Simulation summary

Crystal  Space group  Theory  Remark  ΔH_mix relative to BaSrHf2O6 (P4/mmm) and BaSrZr2O6 (P4/mmm) [meV atom⁻¹]
Ba2 Hf3 O12 Sr2 Zr1  P4mm  MACE-MPA-0+D3(BJ) (machine-learned potential)  doubtful: the cell and its end members may not have kept one structure  0.892
Ba1 Hf1 O6 Sr1 Zr1  Pmmm  LDA  doubtful: the cell and its end members may not have kept one structure  0.247